Formula & Symmetry & System & Theory & Distance from the Ce atom to its nearest neighbour, Si (charge +1) [Å] & Displacement of the Ce atom from the lattice site (charge +1) [Å] & Distance from the Ce atom to its nearest neighbour, Si (charge 0) [Å] & Displacement of the Ce atom from the lattice site (charge 0) [Å] & Distance from the Ce atom to its nearest neighbour, Si (charge -1) [Å] & Displacement of the Ce atom from the lattice site (charge -1) [Å] \\
\hline
GeSi3 & P-4m2 & Ce on Si's site, an ordered alloy, on the 2g site with 2 Si + 2 Ge neighbours at a mean 2.38 Å & DD-RSH-CAM & 2.78 & 1.07 & 2.79 & 1.11 & 2.82 & 1.12 \\